DFT results

formula	space group	method	remark	ΔEf [eV/atom]
β-Ti3Au	Pm-3n	GGA-PBEsol	-	-0.42
tantalum ditelluride (TaTe2)	R-3m, No. 166	rVV10	-	-0.23
CaZn2O3	Immm, No. 71	MS2	doubtful: it includes the strain energy of another functional's geometry	-1.92
LuFeGe2	Cmcm, No. 63	HSE	-	-0.06
Mg2Zn5STe6	Cm	vdW-DF-cx	doubtful: it includes the strain energy of another functional's geometry	-0.49
Pt5GaAs	P4/mmm, No. 123	PET-OMat-S (machine-learned potential)	-	-0.35
Sn2Ge3C	Cm, No. 8	AM05	doubtful: it includes the strain energy of another functional's geometry	0.38
Sr3Pd3Ga2Sn	Cm, No. 8	SevenNet-l3i5 (machine-learned potential)	-	-0.65